Simulation summary

formula	symmetry	case	functional	remark	result	measured
hexagonal close-packed germanium	-	-	PET-OMat-S (machine-learned potential)	-	frequency of the lowest Γ-point optical mode (negative values denote imaginary frequencies) 95.26 cm-1	-
cubic barium titanate	-	-	GW (G0W0@PBE)	-	theoretical smallest direct gap 3.164 eV	band gap 3.41 eV (thermal gap from high-temperature equilibrium conductivity (above 600 C), conductivity minimum vs PO2)
Hf3TiSe8	-	2D form, uniaxial strain of -0.5% in the sheet plane, transverse to the shortest primitive vector	PBEsol	doubtful: the gap is so narrow that the bands may be crossed or inverted	theoretical smallest direct gap 0.128 eV	-
Ag2GaAlS4	#82	+0.8% (001) biaxial strain	PBEsol	-	strain along the (001) plane normal -1.182 %	-